Calculated properties

formula, space group, system, theory, remark, result
GeSe2 glass, -, "one CH4 molecule, at the bottleneck in one periodic cell, closest contact 2.51 Å between H of the gas and Se of the glass, opening centred 2.5 Å from the nearest atom of the undisturbed structure", r2SCAN+rVV10, not checked against measurements; a learned potential made the glass, "permeation energy barrier ΔE_perm (top of the easiest pathway through the glass, with the free gas as zero) 0.88 eV; migration energy E_m (deepest site to the peak of the lowest-barrier path across the glass) 1.17 eV; ZPVE contribution to the permeation energy barrier 0.08 eV"
monoclinic HfO2, P21/c, "Ti on Hf's site next to interstitial Li, charge 0, spin 1/2, about C1 symmetry, nucleus: Li with 5 O at 1.86 to 2.10 Å, 1 Ti at 2.31 Å and 1 Hf at 2.66 Å, part of the defect, 2.31 Å from the atom with the most spin", r2SCAN on HSE06 geometries, -, a_iso(⁷Li) 11.0 MHz; ⁷Li dipolar hyperfine coupling T (A∥ = a_iso + 2T) 3.59 MHz; ⁷Li quadrupole coupling constant (QCC) -0.20 MHz; net unpaired spin inside the atomic Voronoi polyhedron 0.035 electrons